- zinc-blende SiGe (F-43m, #216), substitutional sulfur impurity at the silicon site (S_Si), chemically ordered alloy, total spin moment of 1 μ_B in the +1 charge state and 0 μ_B in the 0 charge state: HSE (remark: such barriers missed their lab check, and real ones can be far lower) activation barrier for capture of an electron at charge +1, Marcus model 0.76 eV
- β-Si3N4 (P63/m), Rh on Si's site, net spin 3 μB at charge -2 and 2 μB at charge -3, in a metastable form at charge -3: DD-r²SCAN (remark: one charge is never the lowest (negative U); such barriers missed their lab check, and real ones can be far lower) activation barrier for capture of an electron at charge -2, Marcus model 0.11 eV
- AlN, substitutional ruthenium impurity at the aluminum site (Ru_Al), N↑ − N↓ equivalent to 1 μB at q = +2 and 0 μB at q = +1: HISS (remark: such barriers missed their lab check, and real ones can be far lower) E_b (Marcus), hole capture, q = +1 0.06 eV
- monoclinic HfO2, substitutional rhenium impurity at the hafnium site (Re_Hf), N↑ − N↓ equivalent to 1 μB at q = +2 and 2 μB at q = +1: HISS (remark: the host also self-traps holes; such barriers missed their lab check, and real ones can be far lower) E_b (Marcus), hole capture, q = +1 0.25 eV
- HfZrO4 (Pc, #7), substitutional gallium impurity at the hafnium site (Ga_Hf), N↑ − N↓ equivalent to 1 μB at q = -2 and 0 μB at q = -3: r²SCAN (remark: one charge is never the lowest (negative U); the same atoms are lower as another defect; the host also self-traps holes; from an extrapolated curve; such barriers missed their lab check, and real ones can be far lower) E_b (Marcus), hole capture, q = -3 2.23 eV
- 4H-SiC, rhodium interstitial defect (Rh_i), total spin moment of 2 μB in the +1 charge state and 1 μB in the 0 charge state, with a metastable structure in the +1 charge state: DD-r²SCAN (remark: other motions may carry the capture; the carrier changes its orbital on the way; such barriers missed their lab check, and real ones can be far lower) activation barrier for capture of an electron at charge +1, Marcus model 1.48 eV
- monoclinic Ga2O3, substitutional copper impurity at the gallium site (Cu_Ga), Ga site in a shell of 6 O, mean radius 2.00 Å, charge states +1 and 0 with net moments of 3 μB and 2 μB respectively: DD-r²SCAN (remark: the carrier changes its orbital on the way; the host also self-traps holes; such barriers missed their lab check, and real ones can be far lower) E_b (Marcus), hole capture, q = 0 0.01 eV
- bixbyite In2O3 (Ia-3), vacancy of In, on the In site with 6 O neighbours at a mean 2.18 Å, net spin 1 μB at charge -2 and 0 μB at charge -3, in a metastable form at charge -2: DD-r²SCAN (remark: one charge is never the lowest (negative U); the host also self-traps holes; such barriers missed their lab check, and real ones can be far lower) E_b (Marcus), hole capture, q = -3 0.28 eV